First-principles data

| compound | symmetry | system | functional | result |
|---|---|---|---|---|
| NiTeSe | P3m1 | (11-20) surface, 9.3 Å film | LDA | DOS within ~0.2 eV of EF 0.539 states/eV per atom |
| TiSnS3Se | P3m1 | Zr_{Ti} center (next to 3 S and 3 Se), 1 out of 6 | r2SCAN+D3(BJ) | substitution energy -0.90 eV |